First-principles data

Compound & Theory & Largest interstitial site radius, taken to the nearest atomic centre rather than the atom's surface [Å] \\
\hline
Σ39 (752)[-111] symmetric tilt grain boundary in CsCl-type RuAl & r²SCAN & 2.10 \\